Calculated properties

At the DFT-PBEsol level, cubic TaRuNi₄ [F-43m] (remark: without LO-TO splitting) shows a highest phonon wavenumber at q = 0 (without LO–TO splitting) of 438 1/cm.